Calculated properties

Crystal; Case; Functional; Remark; Result
silicon dangling bond with two Si neighbors and one O neighbor, near the interface between Si(001) and HfSiO4; 0.7 Å into the Si from interface 1, the upper (001) face of Si against HfSiO4, total charge 0, reaction: Si• + H2O → Si-OH + H; HISS + transition-state theory with a kT/h prefactor; "one path at one site in one model; the released atom ends up bonded, not free; more than one step, with one saddle converged; not checked against measurements"; "log10 of the zero-point-corrected reverse rate per second (at 125 °C) -1.2; log10 of the zero-point-corrected reverse rate per second (at 400 °C) 4.8"
O vacancy near the interface of orthorhombic HfO2(100) on amorphous Al2O3; 1.0 Å into the amorphous Al2O3 from interface 2, at a site bonded to 2 Al + 1 Hf; r²SCAN; "one site in one model; the same calculation in HSE06 missed its lab check"; transition level above valence band of orthorhombic HfO2 (+1/0) 3.07 eV